hybrid DFT (HSE06) gives the barium cadmium phosphide Ba2CdP2 (Cmc21) a net magnetization of 0.00 μB/atom.

hybrid DFT (HSE06) predicts that the lithium niobium nitride LiNbN2 (P2/c) has a calculated minimum direct energy gap of 2.41 eV.

hybrid DFT (HSE06) gives Ruddlesden-Popper Sr3Fe2O6 (I4/mmm) a mean atomic volume of 13.8 Å³ per atom.

hybrid DFT (HSE06) predicts that the sodium lithium aluminum fluoride NaLi2AlF6 (R3) has a calculated E_g of 10.25 eV.

r2SCAN+rVV10 predicts that the lithium copper arsenide Li2CuAs (P63/mmc) has an E_form of -0.57 eV/atom.

derived from G0W0 with the Bethe-Salpeter equation (from r2SCAN) predicts that CdSnSBr2 (Cmcm) has a calculated abs(E_g,opt − 3.1 eV) of 0.12 eV.

r2SCAN+rVV10 gives Li4Eu3Sb4 (Immm) a modulus of rigidity of 32.5 GPa and a modulus of elasticity in tension of 77 GPa.

DFT (r2SCAN) gives RbMg4BiAs2 (P4/mmm) an E_form of -0.65 eV/atom.

DFT (PBE) gives Gd4CO4 (R-3m) a mean atomic volume of 15.3 Å³ per atom.

DFT (r2SCAN) gives the intermetallic WNiIr (110) surface (Imm2) (spin-paired calculation) a work function of 5.16 eV.

DFT (PBE) predicts that elpasolite K2NaScF6 (Fm-3m) has a net magnetization of 0.00 μB/atom.

r2SCAN+U gives CrVO(PO4) (C2/c) a calculated density of 4.04 g/cm3.